{"compound": "TlAlPAs", "space_group": "P3m1", "system": "(11-20) slab, 10.3 Å thin film", "method": "PBE+D3", "ionization energy [eV]": 4.98}
{"compound": "In3Al3P3Sb2As", "space_group": "P31m", "system": "(10-10) slab, 18.9 Å thin film", "method": "B3LYP", "computed minimum vertical band gap [eV]": 1.555}
{"compound": "Mg8LaPr3", "space_group": "P-4m2", "method": "PET-OMat-S (machine-learned potential)", "aggregate shear-wave velocity VS [km s⁻¹]": 1.963, "θD from the mean sound velocity [K]": 216.4}
{"compound": "ordered In0.25Al0.75N", "space_group": "P3m1", "system": "neutral missing indium atom (VIn), 32 atoms per supercell", "method": "PBE+D3", "remark": "doubtful: the moment doesn't fit the electron count, so bands are partly filled on this k-mesh", "computed largest gap near EF [eV]": 1.023, "computed occupied-unoccupied gap [eV]": 0.000}
{"compound": "NbMo", "space_group": "Cmmm", "system": "(010) slab, 4.6 Å thin film", "method": "PBE", "average nearest-neighbor distance ⟨dNN⟩ [Å]": 2.613, "extent of the slab's atomic coordinates along the surface normal [Å]": 2.329, "shortest interatomic distance [Å]": 2.445}
{"compound": "rock-salt PbSe", "space_group": "Fm-3m", "system": "(001) surface, 6.1 Å film", "method": "HSE06@PBE", "ionization energy [eV]": 4.60}
{"compound": "Sn3Si4", "space_group": "R3m", "method": "vdW-DF2", "remark": "doubtful: it includes the strain energy of another functional's geometry", "E_form [eV per atom]": 0.32}
{"compound": "Ca4BiSbO", "space_group": "Cmcm", "method": "r²SCAN", "E_form [eV per atom]": -1.80}
{"compound": "Sr2ZrSnO6", "space_group": "I4/m", "system": "substitutional lead on the strontium site (PbSr), 1 out of 6", "method": "PBEsol", "computed largest gap near EF [eV]": 3.713, "computed occupied-unoccupied gap [eV]": 3.713}
{"compound": "Ag8Br2SI5", "space_group": "P3m1", "system": "two solute atoms far from each other", "method": "PBE", "remark": "doubtful: it includes the strain energy of another functional's geometry", "defect pairing energy (negative when pairing is favourable) [eV]": -0.073}
{"compound": "ZrBe5", "space_group": "R32", "method": "PBEsol", "computed bandgap energy [eV]": 0.00}
{"compound": "Cd2Sn3O8", "space_group": "C2/m", "system": "(100) slab, 10.6 Å thin film", "method": "PBE0@PBE", "computed bandgap energy [eV]": 4.03}